First-principles data

We ran DFT-r2SCAN on the (01-12) Ti3Bi2 surface (R-3m, no. 166) (Bi termination above Ti) and found that its moment within spheres of topmost atoms (Ti) is 0.84 μB.
When the (10-10) Mg2Rh3Te surface (P-3m1, no. 164) (MgRh termination above RhTe) is calculated with DFT-r2SCAN, the moment within spheres of topmost atoms (Rh) is 0.00 μB.
We ran DFT-r2SCAN on the (101) SrMnSbF surface (P4/nmm, no. 129) (Sb termination above MnF) and found that its moment within spheres of topmost atoms (Mn) is 4.16 μB.
We ran DFT-r2SCAN on the (100) FeGe2 surface (I4/mcm, no. 140) (Ge termination above Fe) and found that its moment within spheres of topmost atoms (Fe) is 1.98 μB.
We ran DFT-r2SCAN on the (110) fcc NpH2 surface (half a layer of NpH2 termination above NpH2) and found that its moment within spheres of topmost atoms (Np) is 3.26 μB.
We ran r2SCAN+U on the (001) surface of Ca2MnTa2O8 (C2/c) (ending in half a plane of O over half a plane of O, half a plane of O and O) and found that its moment within spheres of topmost atoms (Mn) is 4.11 μB.
We ran DFT-r2SCAN on the (101) Ca2PtRhO6 surface (C2/m, no. 12) (2 O termination above O) and found that its moment within spheres of topmost atoms (Rh) is 0.21 μB.
When the (001) CrOF surface (Pmmn, no. 59) (F termination above Cr) is calculated with r2SCAN+U+rVV10, the moment within spheres of topmost atoms (Cr) is 2.45 μB.
We ran DFT-r2SCAN on the (100) Eu2Ge surface (Pnma, no. 62) (Eu termination above Eu) and found that its moment within spheres of topmost atoms (Eu) is 6.95 μB.
When the (10-11) TlCrTe2 surface (P-3m1, no. 164) (half a layer of Te termination above half a layer of Cr, half a layer of Te and Tl) is calculated with r2SCAN+rVV10, the moment within spheres of topmost atoms (Cr) is 3.31 μB.
When the (001) surface of Eu2GeB2O8 (Pbcn) (ending in B over half a plane of Ge, 2 O and O) is calculated with DFT-r2SCAN, the moment within spheres of topmost atoms (Eu) is 5.96 μB.
When the (001) BaFeSi4O10 surface (P21212, no. 18) (Ba termination above 2 O) is calculated with r2SCAN+U, the moment within spheres of topmost atoms (Fe) is 3.42 μB.
We ran DFT-r2SCAN on the (100) surface of Heusler Pd2MnGe (Fm-3m) (ending in half a plane of Pd over MnGe) and found that its moment within spheres of topmost atoms (Mn) is 4.20 μB.
When the (112) surface of Fe6AlSi (P4/mmm) (ending in Fe6AlSi over Fe6AlSi) is calculated with DFT-r2SCAN, the moment within spheres of topmost atoms (Fe) is 2.73 μB.
When the (01-12) surface of Y2Co3Ni (R-3m) (ending in half a plane of CoNi over Y) is calculated with DFT-r2SCAN, the moment within spheres of topmost atoms (Co) is 1.85 μB.
When the (110) LaFe4Al8 surface (I4/mmm, no. 139) (half a layer of LaFe2 termination above 2 Al) is calculated with DFT-r2SCAN, the moment within spheres of topmost atoms (Fe) is 2.80 μB.
We ran DFT-r2SCAN on the (01-12) Fe3AlC surface (R-3m, no. 166) (half a layer of Fe termination above FeAlC) and found that its moment within spheres of topmost atoms (Fe) is 2.63 μB.
When the (110) MgMnSi2O6 surface (C2/c, no. 15) (O termination above Mn) is calculated with r2SCAN+U, the moment within spheres of topmost atoms (Mn) is 4.03 μB.
We ran DFT-r2SCAN on the (100) CuWO4 surface (P-1, no. 2) (O termination above O, CuW, O, O and O) and found that its moment within spheres of topmost atoms (Cu) is 0.68 μB.
We ran r2SCAN+U on the (10-11) apatite-type Ba5Mn3O12F surface (half a layer of O termination above Ba, half a layer of O and O) and found that its moment within spheres of topmost atoms (Mn) is 1.52 μB.
When the (010) thortveitite-type Mn2P2O7 surface (Mn termination above 2 O) is calculated with r2SCAN+U, the moment within spheres of topmost atoms (Mn) is 4.10 μB.
When the (114) Ba3Cu2O5 surface (Immm, no. 71) (Cu termination above BaO) is calculated with DFT-r2SCAN, the moment within spheres of topmost atoms (Cu) is 0.01 μB.
When the (010) Ti3VC3 surface (Cmcm, no. 63) (Ti termination above Ti2C3) is calculated with DFT-r2SCAN, the moment within spheres of topmost atoms (V) is 0.62 μB.
We ran r2SCAN+rVV10 on the (10-10) Y6FeSb2 surface (P-62m, no. 189) (Y termination above Sb and Y) and found that its moment within spheres of topmost atoms (Fe) is 2.67 μB.